{"compound": "ScTaC", "space_group": "Pmmn", "method": "DFT-r2SCAN", "λ⟨ω²⟩ (r2SCAN) [meV²]": 433, "α²F-weighted log-average phonon energy from r2SCAN [meV]": 26.1}
{"compound": "V2SiC", "space_group": "P6_3/mmc", "method": "DFT-r2SCAN", "λ⟨ω²⟩ (r2SCAN) [meV²]": 569, "electron-phonon-coupling-weighted log-average phonon energy [meV]": 33.2}
{"compound": "LuZnSn", "space_group": "P6_3/mmc", "method": "DFT-r2SCAN", "λ⟨ω²⟩ (r2SCAN) [meV²]": 28, "electron-phonon-coupling-weighted log-average phonon energy [meV]": 12.1}
{"compound": "Sc5TiN6", "space_group": "C2/m", "method": "DFT-r2SCAN", "λ⟨ω²⟩ (r2SCAN) [meV²]": 667, "α²F-weighted log-average phonon energy from r2SCAN [meV]": 45.4}
{"compound": "ScHf5", "space_group": "P-62m", "method": "DFT-r2SCAN", "λ⟨ω²⟩ (r2SCAN) [meV²]": 65, "electron-phonon-coupling-weighted log-average phonon energy [meV]": 12.6}
{"compound": "γ''-NbNi3", "space_group": "I4/mmm", "method": "DFT-r2SCAN", "λ⟨ω²⟩ (r2SCAN) [meV²]": 95, "α²F-weighted log-average phonon energy from r2SCAN [meV]": 21.2, "Jd (clean limit) [MA/cm²]": 0.00}
{"compound": "InTi4N3", "space_group": "P6_3/mmc", "method": "DFT-r2SCAN", "λ⟨ω²⟩ (r2SCAN) [meV²]": 306, "α²F-weighted log-average phonon energy from r2SCAN [meV]": 32.7, "Jd (clean limit) [MA/cm²]": 0.00}
{"compound": "Sc3Sb2Se", "space_group": "Immm", "method": "DFT-r2SCAN", "λ⟨ω²⟩ (r2SCAN) [meV²]": 98, "electron-phonon-coupling-weighted log-average phonon energy [meV]": 18.2}